Calculated properties

With r2SCAN+rVV10, we obtain for β-W(110) covered by L12 CuAu3(110) a work of separation of 4.68 J/m^2, a shortest interatomic distance across the interface of 2.57 Å and a V_CPD of 0.608 eV. Calculations on tetragonal CuGaSe2(101) covered by X1-La2SiO5(100) with r2SCAN+rVV10 yield a work of separation of 0.655 J/m^2, a shortest interatomic distance across the interface of 1.96 Å and a potential step due to the interface dipole of -1.63 eV. With r2SCAN+rVV10, we obtain for I4/mmm In(101) on Fd-3m LaMg2(110) a work of separation of 2.04 J/m^2, a shortest interatomic distance across the interface of 2.94 Å and a V_CPD of 0.790 eV. Calculations on Pnnm NiSb2(101) on I4/mmm Ba2ZnN2(001) with r2SCAN+rVV10 with HSE06 band edges (remark: this method failed a lab check: a barrier's change between two metals on one substrate) yield a Schottky barrier to the conduction band of 0.959 eV and a Schottky barrier to the valence band of 0.225 eV. Calculations on cubic KZnF3(100) covered by hexagonal Sr(10-11) with r2SCAN+rVV10 yield a shortest interatomic distance across the interface of 2.46 Å and a potential step due to the interface dipole of 1.75 eV. Calculations on perovskite GdGaO3(100) covered by cubic ZrB12(110) with r2SCAN+rVV10 yield a shortest interatomic distance across the interface of 1.45 Å and a potential step due to the interface dipole of 0.859 eV. With r2SCAN+rVV10, we obtain for hexagonal Tc(0001) covered by hexagonal Re(0001) a work of separation of 5.96 J/m^2, a shortest interatomic distance across the interface of 2.76 Å and a V_CPD of 0.382 eV. Calculations on orthorhombic perovskite NaMgF3(001) covered by CrB-type TaB(111) with r2SCAN+rVV10 with HSE06 band edges (remark: this method failed a lab check: a barrier's change between two metals on one substrate) yield a Schottky barrier to the conduction band of 2.62 eV and a Schottky barrier to the valence band of 6.99 eV. Calculations on tetragonal Sr4P2O(001) covered by hexagonal C(0001), coincidence cell 3 with r2SCAN+rVV10 yield a shortest interatomic distance across the interface of 3.12 Å and a potential step due to the interface dipole of 1.21 eV. Calculations on Sr2LuBiO6 (P21/c) with r2SCAN yield a density of 7.50 g/cc, an energy above the convex hull of competing phases of -55 meV/atom and a cohesive energy of 5.40 eV atom⁻¹. Calculations on P-4m2 Ga2AsP(100) [zincblende (110)] on Pn-3m Ag2O(110) with r2SCAN+rVV10 with HSE06 band edges yield a valence band offset (Ga2AsP relative to Ag2O) of 0.796 eV and a conduction band offset (Ga2AsP relative to Ag2O) of 1.52 eV. Calculations on MoTi (Pm-3m) with r2SCAN yield a ΔE_f of 0.00 eV atom⁻¹. With r2SCAN+rVV10, we obtain for tetragonal BaTiO3(110) covered by trigonal MgO2H2(0001) a work of separation of 0.516 J/m^2, a shortest interatomic distance across the interface of 1.63 Å and a potential step due to the interface dipole of -1.44 eV. Calculations on ML GaS/1T-TaSe2 with r2SCAN+rVV10 with HSE06 band edges (remark: this method failed a lab check: a barrier's change between two contacts, against spectra) yield a Schottky barrier to the conduction band of 1.41 eV and a Schottky barrier to the valence band of 1.86 eV. With r2SCAN+rVV10 with HSE06 band edges, we obtain for X1-La2SiO5(010) covered by hexagonal TaS2(0001) (remark: this method failed a lab check: a barrier's change between two metals on one substrate) a Schottky barrier to the conduction band of 4.61 eV and a Schottky barrier to the valence band of 1.63 eV. With r2SCAN+rVV10 with HSE06 band edges, we obtain for a film of Sn(100) on CaMoO4(001) (scheelite structure) a Schottky barrier to the conduction band of 0.665 eV. Calculations on a film of Ru(0001) on Na2O(111) (antifluorite structure) with r2SCAN+rVV10 yield an equilibrium interface separation d_eq of 2.96 Å. With r2SCAN+rVV10 with HSE06 band edges, we obtain for antifluorite Li2O(111)/tetragonal CuInS2(101) a valence band offset (Li2O relative to CuInS2) of -0.878 eV and a conduction band offset (Li2O relative to CuInS2) of 4.60 eV. Calculations on FeNi3Se4 (P-43m) with r2SCAN yield a highest magnetic moment on any atom of 2.70 μ_B, a μ_0M of 0.008 T, an unsigned degree of spin polarisation at E_F of 75 % and an E(lowest non-FM order) − E(FM) of 10 meV per magnetic atom. With HSE06, we obtain for monoclinic gallium oxide a calculated electronic band gap of 4.18 eV. In the lab, Ga2O3 (C2/m) shows a band gap of 4.6 eV (β). With r2SCAN+rVV10, we obtain for rutile IrO2(110) covered by rhombohedral As(0001) a work of separation of 1.18 J/m^2, a shortest interatomic distance across the interface of 1.80 Å and a V_CPD of -1.77 eV. Calculations on cubic ScAl3(111) covered by orthorhombic TiGe2(010) with r2SCAN+rVV10 yield a work of separation of 2.21 J/m^2, a shortest interatomic distance across the interface of 2.48 Å and a V_CPD of 0.300 eV. Calculations on cubic La2O3(110) covered by cubic ZrRu(110) with r2SCAN+rVV10 yield a shortest interatomic distance across the interface of 2.07 Å and a potential step due to the interface dipole of 3.17 eV. Calculations on Cu(111) on Ga2O3(0001) (corundum structure) with r2SCAN+rVV10 (remark: this method failed a lab check: a work of adhesion's change between two substrates) yield a work of separation of 1.21 J/m^2, a W_ad (capped at 2γ_metal) of 1.21 J/m^2 and a contact angle of 110 °.